First-principles data

Crystal, Symmetry, System, Method, Remark, Result
"(2,4-dimethylpentadienyl)(ethylcyclopentadienyl)ruthenium adsorbed on bare θ-TaN(0001), ending in Ta", -, "non-dissociative adsorption, θ = 1.12 nm⁻²", r2SCAN+rVV10, "the program warned about an electronic state; partly dissociated, with a bond stretched by over 18%; the surface is metastable, as it has a lower form; at best metastable, as a reacted form is lower in r2SCAN+rVV10", "total Bader charge summed over the adsorbate atoms, net of nuclear charge -2.69 e; adsorbate-induced work-function shift, Δφ -2.14 eV"
wet-etch reaction in which aqueous NH2O⁻ breaks the Si-Si bond of silicon modeled as a Si(OH)3-SiH3 cluster, -, "3 additional explicit water molecules, 1 M etchant, associative mechanism", ωB97M-V/SMD//B3LYP-D4, "this method missed its lab check; the change with temperature is unreliable; B3LYP-D4 and ωB97M-V disagree, so the saddle may be misplaced", Gibbs free energy of activation ΔG‡ at 80 °C for the greatest climb from the reactants or any previously reached minimum 38.7 kJ mol⁻¹; per-bond log10 TST rate (rate in s⁻¹) for 1 M etchant at T = 80 °C 7.1
β-Si3N4(0001) with 6.0 OH/nm² and 6.0 NH/nm², -, "MoO2Br2 adsorbed, in-plane cell area 1.50 nm²", r2SCAN+rVV10, the slab has a lower form, minimum interatomic distance between Mo of the adsorbed molecule and O of the substrate surface 2.24 Å; minimum interatomic distance between O of the adsorbed molecule and H of the substrate surface 1.86 Å; Bader net charge of the adsorbate -0.08 e
bare W(110), -, "reaction Hf(NMe2)4 → C8H23HfN4* + H* (by C-H scission; Hf(NMe2)4 = tetrakis(dimethylamido)hafnium) at a full inhibitor layer of benzaldehyde (bound by benzaldehyde → C7H5O* + ½ H2; 2.0 per nm²), 1.48 nm² cell", optB88-vdW//r2SCAN+rVV10, not checked against measurements, "apparent activation energy relative to the separated reactants -0.40 eV; surface reaction barrier starting from the adsorbed state 0.55 eV; ΔE‡ shift of the TS level by the inhibitor (inhibited − uninhibited, best site on each) 2.53 eV; adsorbed-product state energy with respect to the isolated reactants -1.35 eV"
HfO2/Si(001) heterojunction, -, "interface 2, the lower (001) face of Si against HfO2", HISS, one small model of the interface; the same calculation in HSE06 missed its lab check, "valence band offset of silicon with amorphous HfO2, as VBM of silicon minus VBM of the amorphous HfO2 3.23 eV; E_CBM(a-HfO2) − E_CBM(Si) 1.72 eV"
HF attack on Ge(GeH3)3–OH (molecular model of germanium) in water with cleavage of the Ge–O bond, -, "3 extra explicit H2O, [etchant] = 1 M, direct route, no adduct", LC-ωPBE-D3(BJ)/SMD//B3LYP-D4, this method missed its lab check, "Gibbs free energy of association of the separated reactants into the reactant complex at 25 °C 11.2 kJ mol⁻¹; G(TS) − G(separated reactants) for Ge–F bond making, Ge–O bond breaking and 4 H transfers at 25 °C 74.4 kJ mol⁻¹; free energy of the product complex with respect to the isolated reactants at 25 °C 10.8 kJ mol⁻¹"
"Ce-doped t-HfO2 (P42/nmc, 6.25% Ce on cation sites)", -, "+1% biaxial strain relative to the polar phase's (111) plane, lowest-energy orientation for this phase, one Hf30Ce2O64 SQS cell", r2SCAN+rVV10, "the tetragonal cell is distorted, and is tetragonal only on average", volume per cation 33.82 Å3; mean in-plane stress (tensile positive) 0.5 GPa
clean Cu(111) surface, -, "Ge atom (bonded to 3 Cu of the surface) of reacted GeI4 (split into GeI (on Cu) and 3 × I (on Cu)), coverage 1.14 × 10¹⁴ cm⁻²", r2SCAN ΔSCF on r2SCAN+rVV10 geometries, "its lab check passed, but had no case like this; a 3p hole stands in for the 3d one; other products may be lower", "binding energy of the Ge 3d5/2 photoemission line (zero at the Fermi level, calibrated using one measured line) 28.72 eV"
gas-phase ion-pair formation e⁻ + IrCp(C2Me2)(CO) → IrCp(C2Me2)⁻ + CO⁺ + e⁻, -, C2Me2: 2-butyne, r2SCAN-D4//ωB97X-D3(BJ), not checked against measurements, minimum energy thermochemically required for the reaction at 0 K 15.24 eV
In2O3 in the amorphous phase, -, "O atom (bonded to 4 In; 3.30 Å from the defect) at interstitial H (charge +1; as a hydroxyl; nearest metals In at 2.6 Å, In at 2.7 Å, In at 2.8 Å, In at 2.9 Å and In at 3.1 Å)", r2SCAN, "not checked against measurements; a learned potential made the glass; without the cell's charged background, about 0.2 eV higher per unit of positive charge; with the core hole its sign may differ", "initial-state ΔBE(O 1s) vs. the O mean in the defect-free film 0.34 eV; O 1s BE shift (initial state only, same atom, defective minus pristine) 0.12 eV"
elemental ruthenium, P63/mmc, "interstitial F, F2 partial pressure of 1 bar, provided no compound precipitates", r2SCAN+rVV10 on rescaled r2SCAN geometries, not checked against measurements, log10 of the fluorine solubility (atoms per host atom) at 100 °C -47.5; log10 of the fluorine solubility (atoms per host atom) at 400 °C -28.3; log10 of the fluorine solubility (atoms per host atom) at 800 °C -19.4
CO2 on 4H-SiC(0001) terminated by one H atom per surface Si atom, -, "non-dissociative adsorption, θ = 1.02 nm⁻²", RPBE-D3//r2SCAN+rVV10, not checked against measurements, Ead (negative values indicate attraction to the surface) -0.14 eV
low-density non-crystalline InGaZnO4 (mass density 5.24 g/cm³), -, "Zn atom (bonded to 3 O at 1.85 to 1.91 Å), quenched, defect-free, sample ID 1", HSE06 on r2SCAN geometries, such values missed their lab check; a learned potential made the glass, QCC C_Q for Zn-67 53.4 MHz
SiF3CH3(a) → SiF2CH3(a) + F(a) on the Si-terminated (10-12) face of NbSi2, -, -, harmonic transition-state theory on rev-vdW-DF2, this method missed its lab check on barriers, "200 °C forward rate constant, log10(k/s⁻¹) 3.2; 300 °C forward rate constant, log10(k/s⁻¹) 4.7; 400 °C forward rate constant, log10(k/s⁻¹) 5.7; base-10 logarithm of the per-site reverse rate constant in s⁻¹ at 300 °C and unit coverages 4.8; log10 of the fraction of gas-phase collisions with the surface that lead to reaction at 300 °C -8.4"
amorphous SiO_x network with stoichiometry x = 1.75 (represented by Si40O70), -, "reaction Si-O + HF → Si-F + H-O of one molecule with one Si-O bond, for cleavage of one 1.63 Å bond selected for a low transition-state energy, where the attacked Si has 4 O neighbors and the departing O has 2 Si neighbors, with an Si–O–Si angle of 119°", rev-vdW-DF2 on r2SCAN+rVV10 geometries, the same calculation in r2SCAN+rVV10 missed its lab check on reaction energies; the glass is a bond-switching model; the attacked bond doesn't fully break, reaction energy relative to the gas-phase molecule and the pristine glass (negative = exothermic) -0.05 eV
"SiO2(101) (α-cristobalite, 4.9 single silanols/nm²)", -, "band of the Si-O stretch of OH bonded to Si (mixed with the motion of the slab's own bonds; the 2nd highest in wavenumber of 3 such; one mode per cell) at the reacting site after the step O-H* + Si(nPr)(OMe)3 → O-Si(nPr)(OMe)2* + MeOH, 1.6 nm² per periodic cell", rev-vdW-DF2, not checked against measurements; the product may have lower forms, surface-normal component of the infrared intensity per cell 52 km/mol